crystal & space group & case & method & remark & result \\
\hline
Ti6CN3(001) surface & P2_1/m & film 8.3 angstroms in thickness & rVV10 & doubtful: it includes the strain energy of another functional's geometry & surface formation energy 2.76 J m-2 \\
InAg3(10-10) surface & P6_3/mmc & film 10.2 angstroms in thickness & PBEsol+D3(BJ) & - & work function φ 4.36 eV \\
BiLa7Sb2N2 & I4/mmm & point defect F_N, 25% F-doped & r2SCAN & - & lattice constant a 5.010 Å; unit cell dimension c 27.08 Å; ⟨d⟩ from the doped site to its 6 NNs 2.643 Å; relative change in volume per atom -0.475 % \\
Ni6Pd2N & Fm-3m & - & BLYP & - & average DOS within approximately ±0.2 eV of the Fermi level 1.344 states/eV per atom \\